Simulation summary

Compound & Symmetry & System & Theory & Remark & Isotropic ¹⁷O hyperfine coupling a [MHz] & Axial ¹⁷O hyperfine coupling b (A∥ = a + 2b) [MHz] \\
\hline
HfZrO4 (hafnium zirconate) & Pc, No. 7 & scandium dopant on a hafnium site, polar orthorhombic phase, Hf and Zr in alternate (001) planes, charge 0, spin 1/2, about C1 symmetry, nucleus: O with 1 Sc at 2.16 Å, 1 Hf at 2.25 Å and 1 Zr at 2.27 Å, with the most spin & r2SCAN on HSE06 geometries & a lower, rearranged state exists; in a test radical the isotropic part was over 25% off the all-electron value & -87.1 & -109 \\
monoclinic hafnium(IV) oxide & P2_1/c, No. 14 & scandium–carbon defect pair (Sc_{Hf}–C_{O}), charge +1, spin 1, on the O site with 3 Hf at a mean 2.08 Å, about C1 symmetry, nucleus: O with 1 C at 1.32 Å, 1 Sc at 2.19 Å and 2 Hf at 2.32 to 2.76 Å, 1.32 Å from the atom with the most spin & r2SCAN on HSE06 geometries & the ground state is unsure; in a test radical the isotropic part was over 25% off the all-electron value & -24.3 & 10.7 \\